The reaction O-H* + Ru(EtCp)2 → O-Ru(EtCp)* + EtCpH (Ru(EtCp)2 = bis(ethylcyclopentadienyl)ruthenium) at a full inhibitor layer of bis(dimethylamino)dimethylsilane (bound by SiMe2(NMe2)2 + H* → SiC4H12N* + C2H7N; 0.7 per nm²) on methylated amorphous SiO2 (a model of SiOCH), with 2.8 Si-CH3 and 1.4 OH per nm² (1.45 nm² cell, gas at 10 Pa) was studied in transition-state theory on HSE06-D3(BJ)//r²SCAN+rVV10 (remark: not checked against measurements; an unconfirmed saddle; one patch of a glass that a learned potential made; the slab may have a lower form; with estimated vibrations), where its common logarithm of the net per-site reaction rate in s⁻¹ at 150 °C, competition from other reactions ignored equals -23.9, its common logarithm of the net per-site reaction rate in s⁻¹ at 250 °C, competition from other reactions ignored equals -18.6 and its common logarithm of the net per-site reaction rate in s⁻¹ at 350 °C, competition from other reactions ignored equals -15.5.